Bi1 Ir2 Te3 (space group P-3m1, #164) / r²SCAN+rVV10 / net spin moment 0.0 μ_B/atom
Zn3Se2Cl2 (space group P-4m2) / hybrid DFT (HSE06) / net spin moment 0.0 μ_B/atom
Au1 In1 Nb9 (space group I4mm, #107) / DFT (r2SCAN) / net spin moment 0.0 μ_B/atom
Hf1 O8 Ti1 Zr2 (space group P2_1, #4) / r²SCAN+rVV10 / net spin moment 0.0 μ_B/atom
Bi8Zr3Ti5O28 (space group P1) / hybrid DFT (HSE06) / net spin moment 0.0 μ_B/atom
Fe3Co3Al4Si2 (space group Imm2) / DFT (PBEsol) / net spin moment 0.0 μ_B/atom
Ba1 Bi2 K2 (space group R-3m, #166) / HSE06+D3 / net spin moment 0.0 μ_B/atom
Al3 Cd1 Cu1 Sb4 (space group P-43m, #215) / r²SCAN+rVV10 / net spin moment 0.0 μ_B/atom
Cs3 In10 Sb7 (space group Cc, #9) / r²SCAN+rVV10 / net spin moment 0.0 μ_B/atom
ordered TaGe0.5Si1.5 (space group P4mm, #99) / DFT (r2SCAN) / net spin moment 0.0 μ_B/atom
ScAl3N4 (space group Pmn21) / DFT (r2SCAN) / net spin moment 0.0 μ_B/atom
K3LiMgP14 (space group P1) / LAK / net spin moment 0.0 μ_B/atom
Al1 Ir1 Sc2 (space group F-43m, #216) / DFT (r2SCAN) / net spin moment 0.0 μ_B/atom
(C2H6)(CH4)(HCl)2(PCl2F) (space group P1, #1) / r²SCAN+rVV10 / net spin moment 0.0 μ_B/atom
B2 Nb1 Ta2 (space group P4/mbm, #127) / DFT (r2SCAN) / net spin moment 0.0 μ_B/atom
LaTcO5 (space group Cmcm) / DFT (r2SCAN) / net spin moment 0.0 μ_B/atom
Mo3Re2C4 (space group R3m) / DFT (r2SCAN) / net spin moment 0.0 μ_B/atom
Be2 Co1 Ge1 (space group Fm-3m, #225) / DFT (r2SCAN) / net spin moment 0.0 μ_B/atom
Tl2ZrTa2WO11 (space group C2/c) / DFT (r2SCAN) / net spin moment 0.0 μ_B/atom
HfSnS3 (space group Cmc21) / r²SCAN+rVV10 / net spin moment 0.0 μ_B/atom
Ag1 Cu2 Na1 O4 (space group P2/m, #10) / r²SCAN+U / net spin moment 0.1 μ_B/atom
Cu1 Li1 Te1 (space group F-43m, #216) / DFT (r2SCAN) / net spin moment 0.0 μ_B/atom
Nb1 O6 Rb2 Ta1 (space group I4mm, #107) / DFT (r2SCAN) / net spin moment 0.0 μ_B/atom
Ir1 Os1 Re6 (space group P-3m1, #164) / DFT (r2SCAN) / net spin moment 0.0 μ_B/atom
K2 Se5 (space group C2/m, #12) / r²SCAN+rVV10 / net spin moment 0.0 μ_B/atom
Li3 Mn3 Sn2 (space group Pn-3m, #224) / DFT (r2SCAN) / net spin moment 0.5 μ_B/atom
B3 Bi1 O6 (space group C222_1, #20) / hybrid DFT (HSE06) / net spin moment 0.0 μ_B/atom
Ge2 N5 Nb2 (space group P6_3/mmc, #194) / DFT (r2SCAN) (remark: the magnetic order is undecided) / net spin moment 0.1 μ_B/atom
V4CrC4 (space group I4/m) / DFT (r2SCAN) / net spin moment 0.0 μ_B/atom
Ga1 Ni2 Zn2 (space group P-3m1, #164) / DFT (r2SCAN) / net spin moment 0.0 μ_B/atom
Ba7 Bi8 O24 (space group I-4, #82) / DFT (r2SCAN) / net spin moment 0.0 μ_B/atom
Ca1 Mg3 O12 Ti4 (space group R3, #146) / DFT (r2SCAN) / net spin moment 0.0 μ_B/atom